Computed values

According to DFT (r2SCAN), the (011) surface of Ag2Co2Te5Se (space group Pmmn) has a surface energy σ of 0.35 J m⁻². At the DFT (r2SCAN) level, AlLa$_2$B$_{10}$ (space group I$\bar{4}$m2, #119) shows a K$_0$ of 137 GPa.